thermal ALD of HfN on Hf/N-terminated HfN(100) from HfI4, then H2, then NH3, doses: 10 Pa for 2 s then 100 Pa for 10 s then 100 Pa for 10 s, with 5 s purges; a mean-field microkinetic model on r2SCAN+rVV10//rev-vdW-DF2 (worse than guessing on published processes) (remark: this model missed its lab check; the model lacks some of a nitride's states, so a lack of growth may be false; no growth of HfN; that may be false, as this functional puts deposition too far uphill); net Hf growth per cycle (100 °C): 0.00 atoms/nm²; net N growth per cycle (100 °C): 0.00 atoms/nm²; net Hf growth per cycle (200 °C): 0.00 atoms/nm²; net N growth per cycle (200 °C): 0.00 atoms/nm²; net Hf growth per cycle (300 °C): 0.00 atoms/nm²; net N growth per cycle (300 °C): 0.00 atoms/nm²
thermal ALD of HfSi on Si-terminated HfSi(210) (axes b < c < a) from HfCpCl3, then SiCl4, then H2, doses: 10 Pa for 2 s then 100 Pa for 10 s then 100 Pa for 10 s, with 5 s purges; a mean-field microkinetic model on r2SCAN+rVV10//rev-vdW-DF2 (worse than guessing on published processes) (remark: this model missed its lab check; the model has no sink for the precursor's carbon, so any that stays limits growth; some by-products' volatility is assumed; no growth of HfSi, with solid SiC favoured; that may be false, as this functional puts deposition too far uphill); net Hf growth per cycle (400 °C): 0.083 atoms/nm²; net Si growth per cycle (400 °C): 0.16 atoms/nm²